Simulation summary

According to r²SCAN+D3(BJ), TaSn₃SSe₇ in P3m1, No. 156 has a density of states within about 0.4 eV of the Fermi level of 0.207 states/eV per atom, a shear modulus (Hill average) of 22.04 GPa, a Young's modulus (Hill average) of 54.78 GPa, an elastic constant C11 of 122.3 GPa, an elastic constant C12 of 33.87 GPa and an elastic constant C13 of 11.35 GPa.
According to r²SCAN, TaW₃C₂N₂ in Cm, No. 8 (-0.8% strain applied along the [001] axis) has a longest distance from C to its first shell of neighbours of 2.211 Å and a mean transverse strain of 0.192 %.
At the PBEsol level, Sr₃BiO₆ in R3̄, No. 148 (-1% strain applied along the [0001] axis) (remark: doubtful: the average over energy may be far from the value at the Fermi level itself, and can even change the other way) shows a density of states within about 0.2 eV of the Fermi level of 1.165 states/eV per atom.
At the r²SCAN+rVV10 level, HfSTe in P6̄m2, No. 187 shows a volume of 26 Å³ per atom.
According to r²SCAN, Ag3BrI2 in Imm2 (remark: without LO-TO splitting) has a highest zone-center phonon of 127 cm⁻¹.
At the GW (G₀W₀@HSE06) level, SiC₂N₄ in Pn3̄m, No. 224 ((111) in-plane biaxial strain of +3.6%, no out-of-plane cell relaxation) (remark: doubtful: the step to a band edge, which was taken from another method's bands, may not hold here) shows a calculated smallest direct gap of 6.856 eV.
At the PBEsol level, Na4NiO4 in C2/m shows a volume of 13 Å³ per atom.
According to r²SCAN, Pb₂LaTaO₆ in R3̄, No. 148 has a shear modulus (Hill average) of 40.43 GPa, a Young's modulus (Hill average) of 107.3 GPa, an elastic constant C11 of 165.9 GPa, an elastic constant C12 of 99.06 GPa and an elastic constant C13 of 66.41 GPa.